DFT results

crystal	space group	case	functional	remark	isotropic hyperfine coupling constant of ¹⁷⁷Hf [MHz]	¹⁷⁷Hf dipolar HFC A_dip (A∥ = A_iso + 2A_dip) [MHz]
ferroelectric orthorhombic HfO2	-	F dopant on an O site paired with a N dopant on an O site (FO–NO), charge +1, spin 1/2, on the O site with 3 Hf at a mean 2.10 Å and the O site with 3 Hf at a mean 2.10 Å, about C1 symmetry, nucleus: Hf with 6 O at 2.03 to 2.28 Å and 1 N at 2.20 Å, 2.2 Å from the atom with the most spin	hybrid DFT (HSE06)	the electron may be partly the host's own; the isotropic part lacks core polarization	-20.4	-0.45
ordered Hf0.5Zr0.5O2	Pc, monoclinic	Mn dopant on a Hf site (MnHf), polar orthorhombic phase, Hf and Zr in alternate (001) planes, charge -2, spin 5/2, about C1 symmetry, nucleus: Hf with 7 O at 2.05 to 2.28 Å, 3.69 Å from the atom with the most spin	PBEsol on HSE06 geometries	hardly checked against measurements for such a metal; the isotropic part lacks core polarization	0.93	0.11